Calculated properties

Within rigid-ion Morse (force field), Zn₃Mg₄O₇ (R-3m, No. 166) (R-3m order with 29% unlike pairs) is found to have an energy relative to the R3m order of -0.001 meV/atom.
Within PBE+D4, aluminium monoxycarbide (Ima2, No. 46) (remark: doubtful: it includes the strain energy of another functional's geometry) is found to have an energy relative to the R3m order of -68.60 meV/atom.
Within PBE0, Ge4SeS3 (Pm) (remark: doubtful: it includes the strain energy of another functional's geometry) is found to have an energy relative to the R3m order of 0.424 meV/atom.
Within hybrid DFT (HSE06), Al2PAs (Ima2) (remark: doubtful: it includes the strain energy of another functional's geometry) is found to have an energy relative to the R3m order of -0.764 meV/atom.
Al₃GaAs₃Sb (Ima2, No. 46) was studied in DFT (PBEsol), where its energy relative to the R3m order equals 2.715 meV/atom and its hole mass (harmonic mean over directions) equals 0.182 m_e.
Cd2SeTe (F-43m) was studied in revTPSS (remark: doubtful: it includes the strain energy of another functional's geometry), where its energy relative to the R3m order equals 0.105 meV/atom.
NbSiC₂ (R3m, No. 160) (Pm order with 50% unlike pairs) was studied in PET-OMat-S (machine-learned potential), where its energy relative to the R3m order equals 1.175 meV/atom.
TiSiC₂ (Pm, No. 6) (Pm order with 67% unlike pairs) was studied in rVV10 (remark: doubtful: it includes the strain energy of another functional's geometry), where its energy relative to the R3m order equals 46.17 meV/atom.